First-principles data

- AuCuBi (P4/nmm), (100) surface, 6.3 Å slab: PBEsol work function Φ 4.5 eV